{"formula": "monoclinic HfO2", "sg": "P21/c, No. 14", "case": "Nb(Hf)–S(O) complex, in its lowest form at each charge", "xc": "HSE06", "remark": "not checked against measurements", "relaxation volume of the defect with charge 0 [Å3]": 2.7}
{"formula": "GaAs (110) surface, otherwise clean", "case": "reaction CH3* + H* → CH4(g) (recombinative desorption) at two top atoms that face each other across a trough (Ga-CH3 and As-H), 1.35 nm² cell", "xc": "transition-state theory on ωB97M-V//r2SCAN+rVV10", "remark": "r2SCAN+rVV10 missed its lab check on barriers", "common logarithm of the reaction rate constant over the barrier (s⁻¹) at T = 400 °C": 2.1, "common logarithm of the reaction rate constant over the barrier (s⁻¹) at T = 550 °C": 4.0, "common logarithm of the reaction rate constant over the barrier (s⁻¹) at T = 700 °C": 5.3}
{"formula": "amorphous oxide of Ga and Zn in the atomic ratio 1:1", "case": "Ga atom (bonded to 4 O at 1.85 to 1.93 Å), defect-free, quenched sample 4", "xc": "HSE06 on r2SCAN geometries", "remark": "such values missed their lab check; a learned potential made the glass; the sign means little, as η is near 1", "C_Q(⁷¹Ga) [MHz]": 18.4}
{"formula": "α-GaN", "case": "Li(Ga)–Sn(Ga) complex, charge -1, Cs symmetry, atom: the defect's Li, with 4 N as neighbours", "xc": "r²SCAN", "single-atom spring constant k_max along the stiffest direction with all other atoms clamped [eV/Å²]": 6.35, "second-largest eigenvalue of the single-atom Hessian (all other atoms frozen) [eV/Å²]": 6.04, "smallest eigenvalue of the on-site force-constant matrix with all other atoms held fixed [eV/Å²]": 5.36}